Simulation summary

According to PBEsol, the band of the Al-C stretch of CH3 bonded to Al (one mode per cell) at the reacting site before the step AlMe2* → AlMe* + Me* (earlier: AlMe3 monomer dissociates at its bond to Me) on uncovered (0001) face of ruthenium (lateral cell size 1.0 nm²) (remark: one Me had left the Al atom beforehand, which the equation doesn't show; other bonds also changed, which the equation doesn't show) has a mean length of the stretching bonds of 1.956 Å. According to PBEsol, the band of the Si-Si stretch of SiH3 bonded to Si (mixed with the motion of the slab's own bonds; one mode per cell) at the reacting site after the step Si2H6(g) → SiH3* + SiH3* (at two bonded surface atoms (bare Si and bare Ge)) on otherwise H-covered Si(110) (1.3 nm² cell) (remark: the product may have lower forms) has a mean length of the stretching bonds of 2.357 Å. According to PBEsol, the band of the In-O stretch of OH bonded to In and Zn (mixed with the Al-O stretch of O bonded to Al, Ga and In; Ga-O stretch of O bonded to Al, Ga and In; 2 modes per cell) at the reacting site after the step O-H* + O-AlMe2* → (O)2AlMe* + CH4 (earlier: AlMe3 monomer binds at O-H and loses Me as CH4) on OH-terminated amorphous InGaZnO4 (6.9 OH nm⁻²) (lateral cell size 1.2 nm²) (remark: one small patch, and a learned potential made the glass; another conformer than in r2SCAN+rVV10; the product may have lower forms) has a mean length of the stretching bonds of 2.080 Å. At the PBEsol level, the band of the antisymmetric C-H stretch of CH3 bonded to C (4 modes per cell) at the reacting site after the step O-H* + Hf(MeCp)2Me(OMe) → O-Hf(MeCp)2Me* + MeOH on OH-terminated α-cristobalite SiO2(101) with 4.9 single Si-OH groups per nm² (lateral cell size 1.6 nm²) (remark: the product may have lower forms) shows a mean length of the stretching bonds of 1.103 Å. At the PBEsol level, the band of the antisymmetric Hf-O stretch of O bonded to three Hf (mixed with the Hf-O stretch of O bonded to two Hf; the 3rd highest in wavenumber of 3 such; one mode per cell) at the reacting site after the step O-H* + (O)2HfCl2* → (O)3HfCl* + HCl (earlier: HfCl4 binds at O-H and loses Cl as HCl, then the grafted group loses Cl as HCl to another O-H; one surface proton had also moved) on hydroxylated monoclinic HfO2(001) (bridging OH density 7.6 nm⁻²) (lateral cell size 1.1 nm²) (remark: the product may have lower forms) shows a mean length of the stretching bonds of 2.063 Å. At the PBEsol level, the band of the C-C stretch of CH bonded to two C and Ru (mixed with the bend of CH bonded to two C and Ru; the higher in wavenumber of 2 such; 2 modes per cell) at the reacting site after the step N-H* + RuCp2 → N-Ru(C5H5)* + CpH on β-Si3N4(0001) with 6.0 NH2 and 6.0 NH per nm² (1.5 nm² cell) (remark: the product may have lower forms) shows a mean length of the stretching bonds of 1.439 Å. At the PBEsol level, the band of the C-C stretch of CH3 bonded to C (mixed with the bend of CH bonded to two C and O; rock of CH3 bonded to C; the higher in wavenumber of 2 such; one mode per cell) at the reacting site after the step AlMe2(OiPr) → AlMe(OiPr)* + Me* on uncovered (110) face of molybdenum (lateral cell size 1.1 nm²) (remark: the product may have lower forms) shows a mean length of the stretching bonds of 1.508 Å.